- Li₂Ta₂Se₃S (space group P3m1, No. 156): MS-B86bl volume 18 Å³ per atom
- HfTi₃C₂N₂ (space group Pmmm, No. 47): MACE-MPA-0 (machine-learned potential) bulk modulus 280 GPa
- CaCoSn2 (space group P4/nmm), at 6 GPa: DFT (r2SCAN) lattice constant a 4.212 Å, lattice constant c 9.390 Å, density 6.707 g/cm³, mean distance to the nearest neighbour 2.759 Å, mean distance from the Sn site to its first shell of neighbours 2.916 Å
- FePdSe₄ (space group P-1, No. 2): DFT (PBEsol) volume 17 Å³ per atom
- ScSi₂ (space group Cmcm, No. 63), [010], [100] shear strain component = +1.5%: vdW-DF3-opt2 calculated band gap 0.0 eV
- Au₄Ni (space group I4/mmm, No. 139): DFT (LDA) calculated band gap 0.0 eV
- Ir₃Zn₄ (space group R-3m, No. 166): DFT (PBEsol) density of states within about 0.2 eV of the Fermi level 0.673 states/eV per atom, shear modulus (Hill average) 48.27 GPa, Young's modulus (Hill average) 133.2 GPa, elastic constant C11 282.0 GPa, elastic constant C12 163.7 GPa, elastic constant C13 125.4 GPa
- Ca2CPNIBr (space group Pm): MACE-MPA-0 (machine-learned potential) lowest optical phonon at the zone centre (negative if imaginary) 36.95 cm⁻¹
- Pt2AgAuGa4 (space group Pm), +2% biaxial strain in the (010) plane: HISS+SOC density of states within about 0.2 eV of the Fermi level 0.190 states/eV per atom
- MoSn₂SSe₅ (space group P3m1, No. 156): DFT (LDA) density of states within about 0.2 eV of the Fermi level 0.298 states/eV per atom
- SiGe7P16 (space group R-3): PET-OMat-S (machine-learned potential) lowest optical phonon at the zone centre (negative if imaginary) 90.30 cm⁻¹
- C₁₇H₁₅NO₄ (space group P1, No. 1), under biaxial strain of +2% in the (001) plane: rVV10 energy relative to the unstrained cell 0.208 meV/atom, mean in-plane stress, positive in tension 0.236 GPa
- Ag₂CoGeSe₄ (space group Pmn2₁, No. 31): DFT (PBEsol) (remark: not the ground state) calculated band gap 0.0 eV
- CaAg₂SnSe₄ (space group I-42m, No. 121): PET-OMAD-S (machine-learned potential) volume 28 Å³ per atom
- CS₂ (space group P6₃/mmc, No. 194): rVV10 volume 14 Å³ per atom
- MgNb3Ir2NiIn2 (space group Amm2): HSE12s calculated band gap 0.0 eV